{"compound": "CSe2", "space_group": "Pnma", "method": "r2SCAN+rVV10", "electron effective mass m* [mₑ]": 1.24}
{"compound": "Mn2GeSe4", "space_group": "I-42m, #121", "system": "-2.4% strain applied along the [001] axis", "method": "r²SCAN", "remark": "doubtful: it relaxed to a cell whose proportions differ from the given one's by over 8%", "electron effective mass m* [mₑ]": 0.90}
{"compound": "C5H7Br2N5", "space_group": "Pnma, #62", "system": "at the lattice parameters of C5H7Cl2N5", "method": "r2SCAN+D3(BJ)", "electron effective mass m* [mₑ]": 2.31}
{"compound": "lanthanum oxyorthosilicate (La2SiO5)", "space_group": "C2/c, #15", "system": "biaxially strained by -1.5% in the (001) plane", "method": "HSE", "electron effective mass m* [mₑ]": 0.69}
{"compound": "iron trigallide (FeGa3)", "space_group": "P42/mnm, #136", "system": "ε = +1.5% along [100], all other strain components zero", "method": "GGA-PBEsol", "electron effective mass m* [mₑ]": 0.93}
{"compound": "Tl2SeCl4Br2", "space_group": "I4/mmm", "method": "TM", "electron effective mass m* [mₑ]": 0.54}
{"compound": "PbFBr", "system": "nanosheet", "method": "GLLB-SC", "electron effective mass m* [mₑ]": 0.48}
{"compound": "LiNbIrTl", "space_group": "F-43m, #216", "system": "at the lattice parameters of LiNbIrAl", "method": "r²SCAN", "electron effective mass m* [mₑ]": 0.36}
{"compound": "Cu2MoTe4", "space_group": "I-42m, #121", "method": "r2SCAN+rVV10", "remark": "doubtful", "electron effective mass m* [mₑ]": 0.72}
{"compound": "Sr2GeO2Te2", "space_group": "C2/m, #12", "method": "r²SCAN", "remark": "doubtful", "electron effective mass m* [mₑ]": 1.39}
{"compound": "ZrSiO4", "space_group": "Cmmm", "method": "GGA-PBEsol", "electron effective mass m* [mₑ]": 0.57}
{"compound": "C3H20N4O10", "space_group": "Fmm2", "system": "at 2 GPa", "method": "HSE06+D3(BJ)", "electron effective mass m* [mₑ]": 0.65}
{"compound": "Tl3AgH4", "space_group": "Imm2, #44", "method": "HSE", "electron effective mass m* [mₑ]": 0.31}
{"compound": "Mg3Zn3S2Se4", "space_group": "P3m1", "system": "at 2 GPa", "method": "WC", "electron effective mass m* [mₑ]": 0.16}
{"compound": "CaGeO3 wollastonite", "space_group": "P-1", "system": "+1.6% biaxial strain in the (001) plane", "method": "r²SCAN", "electron effective mass m* [mₑ]": 0.45}
{"compound": "GaInO3", "space_group": "P2/m, #10", "method": "GAM", "electron effective mass m* [mₑ]": 0.23}
{"compound": "YLuH2O2S2", "space_group": "Pm, #6", "system": "biaxially strained by +1.2% in the (001) plane", "method": "GGA-PBEsol", "electron effective mass m* [mₑ]": 1.48}
{"compound": "silver thioarsenate (Ag3AsS4)", "space_group": "Pmn21, #31", "system": "+2% biaxial (100) strain at constant perpendicular cell length", "method": "GGA-PBEsol", "remark": "doubtful: the gap is so narrow that the bands may be inverted", "electron effective mass m* [mₑ]": 0.07}
{"compound": "Lu2Pt2O7", "space_group": "Fd-3m, #227", "method": "mBJ", "electron effective mass m* [mₑ]": 1.30}
{"compound": "YSc4InN6", "space_group": "P2/m", "method": "r²SCAN", "electron effective mass m* [mₑ]": 0.31}
{"compound": "BaZn2Si2O7", "space_group": "Cmcm, #63", "method": "mTASK", "electron effective mass m* [mₑ]": 0.47}
{"compound": "Ca2Li2STeF2", "space_group": "P4mm, #99", "method": "r2SCAN+rVV10", "electron effective mass m* [mₑ]": 0.45}
{"compound": "MgCd5ZnTe7", "space_group": "R3m, #160", "method": "GGA-PBEsol", "electron effective mass m* [mₑ]": 0.08}
{"compound": "C7H8Cl2O4", "space_group": "C2", "method": "rev-vdW-DF2", "electron effective mass m* [mₑ]": 5.25}
{"compound": "Zr3GeO8", "space_group": "I-42m, #121", "system": "pressure: 3 GPa", "method": "WC", "electron effective mass m* [mₑ]": 1.24}
{"compound": "hexagonal zinc telluride", "space_group": "P63mc, #186", "system": "biaxially strained by -1.6% in the (10-10) plane", "method": "r²SCAN", "electron effective mass m* [mₑ]": 0.20, "expt.": "unstrained ZnTe (cubic (Td), F-43m): electron mass = 0.12 m_e (single crystal)"}
{"compound": "PbZn4S3Se2", "space_group": "R3m, #160", "method": "vdW-DF-cx", "electron effective mass m* [mₑ]": 1.00}
{"compound": "C10H10F6BrN2P", "space_group": "C2/m", "method": "r2SCAN+rVV10+SOC", "remark": "doubtful", "electron effective mass m* [mₑ]": 2.78}
{"compound": "Ca2CrO3I", "space_group": "P4/nmm, #129", "method": "HSE12", "electron effective mass m* [mₑ]": 2.19}
{"compound": "CAsF5N2OSe2", "space_group": "P21/c, #14", "method": "HSE06+D3", "electron effective mass m* [mₑ]": 5.07}
{"compound": "delafossite CuGaO2", "space_group": "R-3m", "system": "+3.38% shear strain between [1-100] and [0001]", "method": "r²SCAN", "electron effective mass m* [mₑ]": 0.48}
{"compound": "C38H52N2O2", "space_group": "P-1, #2", "method": "rVV10", "electron effective mass m* [mₑ]": 1.98}